Simulation summary

crystal; symmetry; theory; static k value
Mn3Ta2O8; I4_1/a, tetragonal; r2SCAN+U, with HSE06's ε∞; 66